Calculated properties

We ran DFT (r2SCAN) on the (21-30) surface of MoZn2 in P63/mmc and found that its surface energy γ is 2.0 J/m^2.
We ran hybrid DFT (HSE06) on F<sub>4</sub>HP in Fmm2, no. 42 and found that its calculated bandgap is 9.3 eV.
When FeGdNi<sub>2</sub> in Cm, no. 8 is calculated with DFT-PBEsol, the mean current spin polarization ⟨P⟩ (e-ph scattering only) is -61 %, the phonon-limited current spin polarization P, maximized over direction is 64 %, the magnitude of the mean spin polarization P of the phonon-limited conductivity is 61 % and the electrical resistivity due to phonon scattering at 300 K along the least resistive direction is 58.20 μΩ-cm.
We ran DFT-PBEsol on Nb6InSb in Pm-3 and found that its mean atomic volume is 18 Å^3/atom.
When the Bi<sub>4</sub>In<sub>4</sub>La<sub>3</sub>Sb<sub>4</sub>Y (11-4) surface in Pm, no. 6 is calculated with r2SCAN+rVV10, the surface energy γ is 0.7 J/m^2.
When ZnGaAs3 in Pnn2 is calculated with DFT (r2SCAN), the shear modulus is 37 GPa and the modulus of elasticity is 93 GPa.
When NiO<sub>2</sub> in Fd-3m, no. 227 (temperature: 300) is calculated with Boltzmann equation in r2SCAN+U, the average lattice thermal conductivity at 300 K (r2SCAN+U) is 96.1 W/mK, the minimum over directions of the lattice thermal conductivity κ<sub>l</sub> at 300 K from Boltzmann transport using r2SCAN with a Hubbard U correction is 96.11 W/mK, the ratio of maximum to minimum directional lattice thermal conductivity at 300 K from the Boltzmann transport equation with r2SCAN+U is 1.00, the mean fractional linewidth ⟨Γ/ω⟩ at T = 300 K from the r2SCAN+U phonon Boltzmann equation is 0.16 % and the proportion of κ<sub>lat</sub> due to intermode phonon tunnelling at 300 K (Boltzmann transport, r²SCAN+U) is 0.61 %.
When the F<sub>2</sub>Mn<sub>2</sub>OSe<sub>2</sub>Sr<sub>2</sub> (118) surface in I4/mmm, no. 139 is calculated with DFT (r2SCAN), the surface energy γ is 0.7 J/m^2.
When Co<sub>3</sub>Ge in Pm-3m, no. 221 is calculated with DFT (r2SCAN), the mean atomic volume is 12 Å^3/atom.
We ran DFT (r2SCAN) on AuGa<sub>4</sub>Pt in P4/mmm, no. 123 and found that its ΔE<sub>f</sub> is -0.4 eV/atom.
When the AgTe<sub>2</sub> (100) surface in Pa-3, no. 205 is calculated with r2SCAN+rVV10, the surface energy γ is 0.3 J/m^2.
When O<sub>2</sub>Ti in C2/m, no. 12 is calculated with DFT-PBEsol, the ΔE<sub>f</sub> is -3.1 eV/atom. Experiment gives O2Ti (tetragonal (γ)) a formation enthalpy of -944 kJ/mol (298 K).